At the B2GP-PLYP-D3(BJ)//ωB97X-D3(BJ) level, gaseous SiCl2(OH) (name: dichloro(hydroxo)silicon) (remark: not checked against measurements) shows a vertical ionization energy of 8.86 eV, an adiabatic ionization energy of 7.48 eV, a vertical electron affinity of 1.38 eV, an adiabatic electron affinity of 2.49 eV and an anion vertical detachment energy of 3.52 eV.

According to CCSD(T)//PBE0-D3(BJ), the gas-phase reaction Ge2H6 + HF → GeH2(GeH3)F + H2 (remark: not checked against measurements; the barrier from the reactants' complex may be much higher) has an activation enthalpy at 298 K (one step, from separated reactants) of 171.2 kJ/mol.

At the scalar-relativistic Hartree-Fock level, an isolated pair of neutral Fe and Cs atoms (lowest electronic state found, relative to the separate atoms) (remark: not checked against measurements) shows an interaction energy (2.2 Å apart) of 4.516 eV, an interaction energy (2.4 Å apart) of 3.054 eV and an interaction energy (2.6 Å apart) of 2.040 eV.

According to ωB97M-V//ωB97X-D3(BJ), the dissociation of BCl3(PH3) into BCl2(PH3) and Cl in the gas phase (remark: not checked against measurements) has a bond dissociation energy at 0 K of 4.50 eV.

At the r2SCAN+rVV10 level, a free-standing (-111) film of 5 cation layers cut from monoclinic (P21/c) Hf0.5Zr0.5O2 (Hf and Zr in alternate planes, with 2 × (O replaced by NH) on each face per 44 Å² cell) (remark: not checked against measurements) shows a mean cation Bader charge in cation layer 1 (counted from the surface, mean of both faces) of 2.59 e, a mean cation Bader charge in cation layer 2 (counted from the surface, mean of both faces) of 2.66 e and a mean cation Bader charge in cation layer 3 (counted from the surface, mean of both faces) of 2.66 e.

According to r2SCAN+rVV10, the reaction N-H* + GeH4 → N-GeH3* + H2 on amorphous Si2N2O functionalized with NH2 at 1.7/nm², OH at 3.4/nm² and NH at 3.4/nm² (1.18 nm² periodic slab model) (remark: not checked against measurements; its edge-sharing tetrahedra may be unusually reactive; one patch of a glass that a learned potential made; the slab has a lower form) has a reaction energy (from the separated reactants to the adsorbed products) of 0.00 eV, a reaction energy (from the separated reactants to the separated products) of 0.06 eV and a desorption energy of the gaseous product of 0.07 eV.

At the r2SCAN+rVV10 level, the etch step (*O)3Si(OH) + HCOOH(g) → (*O)2Si(OCHO)(OH) + *OH (HCOOH breaking the Si-O back bond) on amorphous SiO2 with a surface OH concentration of 4.1 × 10¹⁴ cm⁻² (Si site with initial Si-O bond lengths of 1.59, 1.62, 1.64 and 1.65 Å, cleavage of the 1.62 Å bond, 1.45 nm² surface cell) (remark: this method missed its lab check on barriers; one patch of a glass that a learned potential made; one site of one small amorphous model; the saddle may be that of another motion; the surface is metastable, as it has a lower form) shows an activation barrier (from the adsorbed state) of 1.38 eV, a transition-state energy (relative to the separated reactants) of 0.45 eV and a reverse barrier of 0.10 eV.

According to detailed balance with unit sticking on r2SCAN+rVV10//rev-vdW-DF2, SiCl3OCH(CH2N(CH3)2)(CH3) adsorbed on Ni-terminated δ-Ni2Si(100) (axes b < a < c) (remark: the same calculation in rev-vdW-DF2 missed its lab check on binding energies) has a log10 of the desorption rate constant in s⁻¹ (200 °C) of -1.6, a log10 of the desorption rate constant in s⁻¹ (300 °C) of 1.9 and a log10 of the desorption rate constant in s⁻¹ (400 °C) of 4.3.

At the PBEsol level, lanthanum and niobium co-doped ZrO2, monoclinic P21/c polymorph, 6.25% and 6.25% of cation sites respectively (unstressed, disorder represented by a single Zr28La2Nb2O64 quasirandom cell) shows a mean static permittivity (at fixed strain) of 22.7, a lowest principal static permittivity (at fixed strain) of 18.1, a middle principal static permittivity (at fixed strain) of 23.8 and a highest principal static permittivity (at fixed strain) of 26.1.

According to r2SCAN+rVV10, SiMe2Cl2 adsorbed on bare Si(100), with buckled dimers (p(2×2)) (intact molecule, surface coverage 0.85 nm^-2) (remark: at best metastable, as a reacted form is lower in r2SCAN+rVV10) has a shortest bond from adsorbate Cl to surface Si of 2.50 Å, a largest change in Si-Cl bond length on adsorption of 0.083 Å and a largest change in Si-C bond length on adsorption of -0.011 Å.

According to PBEsol ΔSCF on HSE06 geometries, an O atom (bonded to 2 Si at 1.65 Å with an angle of 147°; 4.2 Å from the defect's centre; 0.2 Å into the Si0.75Ge0.25 from the interface) at interstitial H (charge -1; 0.2 Å into the amorphous SiO2 from the interface) in a stack of SiO2 on (001)-oriented Si0.75Ge0.25 strained to match the silicon lattice (remark: atoms' shifts narrowly missed their lab check; one small model of the interface; the alloy is an ordered stand-in; includes this model's interface dipole) has a core-level O 1s binding-energy shift (relative to the mean line inside the amorphous SiO2 without the defect) of -1.51 eV, an initial-state part of the O 1s shift (relative to the mean line inside the amorphous SiO2 without the defect) of -0.12 eV and a final-state (screening) part of the O 1s shift (relative to the mean line inside the amorphous SiO2 without the defect) of -1.39 eV.

According to harmonic transition-state theory on r2SCAN+rVV10//rev-vdW-DF2, breakdown of CNC(CH2)NC* into CH2CNC* and CN* on an Ru(0001) surface carrying a preadsorbed O layer of 9.8 atoms per nm² (periodic surface cell of 1.02 square nanometres) (remark: the same calculation in rev-vdW-DF2 missed its lab check on clean surfaces' barriers) has a log10 of the forward rate constant in s⁻¹ (200 °C) of 1.2, a log10 of the forward rate constant in s⁻¹ (300 °C) of 3.5, a log10 of the forward rate constant in s⁻¹ (400 °C) of 5.1 and a log10 of the backward rate constant in s⁻¹ (300 °C, per site at unit coverages) of 10.2.

According to HSE06, W on Si's site in 4H-SiC (space group P63mc) (in its lowest form at each charge) (remark: not checked against measurements) has a lowest principal value of the elastic dipole (positive if it expands the crystal) (charge +2, Fermi level at the valence band top) of -1.4 eV, a middle principal value of the elastic dipole (positive if it expands the crystal) (charge +2, Fermi level at the valence band top) of 12.5 eV and a highest principal value of the elastic dipole (positive if it expands the crystal) (charge +2, Fermi level at the valence band top) of 12.5 eV.

According to RPBE//r2SCAN+rVV10, the reaction Ti(OCH3)4* + 4 H* (on O) → Ti vacancy holding 4 H + Ti(OCH3)4(g) at a top Ti atom (originally bonded to 5 O) on clean anatase TiO2(101) (in-plane supercell area: 1.55 nm2) (remark: not checked against measurements; a state may be metastable) has a desorption energy of the etch product of 0.09 eV.

At the r2SCAN level, a Ga atom (bonded to 4 O; 3.03 Å from the defect) at interstitial H (charge +1; as a hydroxyl; nearest metals Ga at 2.3 Å, In at 2.5 Å, Ga at 2.5 Å, Zn at 2.6 Å and Ga at 2.7 Å) in amorphous phase of InGaZnO4 (270 K/ps quench) (remark: not checked against measurements; a learned potential made the glass; without the cell's charged background, about 0.2 eV higher per unit of positive charge; with the core hole its sign may differ) shows an initial-state Ga 1s binding-energy shift (relative to its element's mean in the defect-free film) of 0.75 eV and an initial-state Ga 1s binding-energy shift (relative to the same atom without the defect) of 0.14 eV.

At the ωB97M-V//ωB97X-D3(BJ) level, gaseous SiF3(OSiH3) (name: trifluoro(siloxy)silane) shows a change in the cation's energy on relaxing from the neutral's geometry of -0.94 eV.

According to transition-state theory on rev-vdW-DF2//r2SCAN+rVV10, the reaction [C2H3O2]* + Mo(PhEt)2 → [C2H3O2]Mo(PhEt)* + PhEt (Mo(PhEt)2 = bis(ethylbenzene)molybdenum) at a full inhibitor layer of acetic acid (bound by AcOH + OH* → C2H3O2* + H2O; 5.4 per nm²) on amorphous Al2O3 with 7.2×10¹⁴ OH/cm² (lateral cell area 1.11 nm², under 10 Pa of gas) (remark: not checked against measurements; an unconfirmed saddle; one patch of a glass that a learned potential made; the reference layer relaxed to a lower form; the slab has a lower form; with estimated vibrations) has a log10 of the net rate per site in s⁻¹, ignoring competing reactions (150 °C) of -12.0, a log10 of the net rate per site in s⁻¹, ignoring competing reactions (250 °C) of -9.9 and a log10 of the net rate per site in s⁻¹, ignoring competing reactions (350 °C) of -8.5.

At the RPA@PBEsol//r2SCAN+rVV10 level, SiCl4 on clean Ir(111) (intact molecule, surface coverage 0.98 nm^-2) (remark: not checked against measurements; at best metastable, as a reacted form is lower in r2SCAN+rVV10) shows an adsorption energy (negative if bound) of -0.37 eV.

According to r2SCAN+rVV10, the ligand transfer F* + Si(CH3)4 → CH3* + SiF(CH3)3, which hands CH3 to the added Hf atom (originally bonded to 6 F) on HfF4(100) with one added HfF4 unit (in-plane supercell area: 1.52 nm2) has a zero-point correction to the activation barrier (from the adsorbed state) of -0.04 eV, a zero-point correction to the transition-state energy (relative to the separated reactants) of -0.01 eV, a zero-point correction to the adsorption energy before reaction of 0.04 eV and a zero-point correction to the reaction energy (from the separated reactants to the separated products) of -0.04 eV.

According to ωB97M-V/SMD//B3LYP-D4 with no outer waters, the aqueous conversion of [Ni(C7H5O2)(H2O)5]⁺ (octahedral, triplet, ligand bound by 1 carboxyl O) to [Ni(C7H5O2)(H2O)4]⁺ (octahedral, triplet, ligand bound by 2 carboxyl O) (balanced by liquid water; ligand, in any protonation state: benzoate) (remark: not checked against measurements) has a standard Gibbs energy change at 25 °C of 4.7 kJ/mol.

At the a collision-limit estimate on ωB97M(2)//PBE0-D3(BJ) with Lindemann falloff level, the gas-phase reaction Al(C2H5)2I → Al(C2H5)I + C2H5 (remark: not checked against measurements) shows a log10 of an upper bound on the rate constant in s⁻¹ (300 °C, in 100 Pa of N2) of -8.7.

At the rev-vdW-DF2//PBE0-D3(BJ) level, the gas-phase reaction Al(dmap)I2 → Al(CH3)I2 + CH3N(CH3)CH2CHO (dmap: 1-dimethylamino-2-propoxide) (remark: not checked against measurements) shows a reaction enthalpy at 298 K of 272.9 kJ/mol.

According to HSE06, interstitial H near the interface of Si4O5N2 on Si(001) (0.4 Å into the Si from interface 2, bonded to 1 Si at charge +1, bonded to 1 Si at charge -1) (remark: one site in one model; this method missed its lab check) has an isotropic Si-29 hyperfine coupling of the atom with the most spin (charge state 0) of -289.8 MHz.

At the LC-ωPBE-D3(BJ)/SMD//B3LYP-D4 with no outer waters and a literature proton hydration energy level, the aqueous half-reaction [Cu(C6H5N3)(H2O)5]²⁺ + e⁻ ⇌ [Cu(C6H5N3)(H2O)2]⁺ + 3 H2O (ligand, in any protonation state: benzotriazole) (remark: the same calculation in ωB97M-V/SMD missed its lab check; the method's mean absolute error on like measurements is 0.44 V; a structure keeps a stray imaginary mode) shows a standard reduction potential vs SHE of 0.98 V.